First-principles data

formula; space group; case; functional; remark; result; expt.
Ga2CuPt4La(11-20) surface; R-3m; 8.5 Å thick layer; BEEF-vdW; doubtful: it includes the strain energy of another functional's geometry; surface energy 1.17 J m-2; -
BeAg2SnSe4; I-4; -; SCAN+rVV10; -; computed smallest valence-to-conduction band gap at the same k-point 0.735 eV; -
PdZrSi; Pnma; vanadium incorporated on the zirconium sublattice, substitution level 1/8; r²SCANh; -; "computed energy separation between the highest filled and lowest empty states 0.000 eV; total magnetic moment per cell 1 μ_B; maximum spin magnetic moment on a single atom 1.980 μ_B"; -
Sc3TaNb2C6; C2/m; -; PET-MAD-S 1.6 (machine-learned potential); -; cell volume per atom 11.8 Å^3/atom; -
Al2InTlPo4; I422; -; PBEsol; -; "G_VRH 16.26 GPa; E_Hill 40.71 GPa; maximum zone-centre vibrational frequency of the computational cell 291.8 cm-1; Hill-averaged Poisson ratio 0.252; polycrystalline P-wave velocity 2.465 km s⁻¹; polycrystalline transverse sound velocity 1.420 km s⁻¹"; -
V5BGe3; P6_3/mcm; lead incorporated on the germanium sublattice, Pb doping level: 16.7%; r2SCAN; -; "unit-cell edge length a 7.436 Å; cell parameter along the c axis 4.962 Å; ⟨dNN⟩ (dopant site, 13-fold coordination) 2.830 Å; relative change in volume per atom 4.450 %"; -
In4PdY5; P4/mmm; -; r2SCAN; -; cell volume per atom 25.5 Å^3/atom; -
Pd3Ni7; C2/m; -; PET-OMat-S (machine-learned potential); -; cell volume per atom 12.2 Å^3/atom; -
Au3W; Fm-3m; -; EAM (force field); doubtful: the cell and its end members may not have kept one structure; mixing enthalpy (reference states: W and Au, both in space group Im-3m) 416.1 meV per atom; -
rock-salt InTe; -; silicon incorporated on the indium sublattice, substitution level 1/16; SOGGA; -; electronic density of states near the Fermi level (within about 0.4 eV) 0.410 states/eV per atom; -
SnNbHf(1 0 0) surface; I4/mmm; 6.0 Å thick layer; rMS-RPBEl; -; electronic density of states near the Fermi level (within about 0.2 eV) 1.231 states/eV per atom; -
RhTa(1 0 0) surface; Pmma; 6.8 Å thick layer; PBEsol; -; computed VBM–CBM gap 0.00 eV; bulk RhTa (phase not stated): band gap = 0 eV (a metal, no gap)